{"formula": "cubic Ba2Sr6Au", "sg": "Fm-3m, No. 225", "case": "(111) face, thickness t = 7.0 Å", "xc": "r2SCAN", "mean NN distance [Å]": 3.313, "film thickness t from the outermost nuclear positions [Å]": 3.457, "shortest nearest-neighbor distance [Å]": 3.053}
{"formula": "BaAg2Ge2", "sg": "Fmmm", "xc": "PBEsol", "Debye temperature from elastic wave velocities [K]": 259.0}
{"formula": "cubic PdAl2", "sg": "Fm-3m, No. 225", "xc": "r2SCAN+rVV10+SOC", "remark": "doubtful", "mean density of states in a window of roughly ±0.4 eV centred on E_F [states/eV per atom]": 0.330}
{"formula": "monoclinic LiAg3Ru2O6", "sg": "C2/m, No. 12", "case": "(010) face, thickness t = 4.4 Å", "xc": "r2SCAN+rVV10", "valence band maximum below the vacuum level [eV]": 5.66}